Calculated properties

| Formula | System | Method | Remark | Mean bond length from Cr to the ligand's carboxyl O [Å] | Mean bond length from Cr to oxo [Å] | Mean bond length from Cr to water [Å] | Number of hydrogen bonds donated to the outer waters | Number of hydrogen bonds accepted from the outer waters |
|---|---|---|---|---|---|---|---|---|
| [CrO₂(C₂O₄)(H₂O)₂](aq) | octahedral, singlet, ligand bound by 2 carboxyl O; ligand, in any protonation state: oxalate | B3LYP-D4/C-PCM with 12 explicit outer waters | a species may have a lower form | 1.975 | 1.563 | 2.141 | 4 | 4 |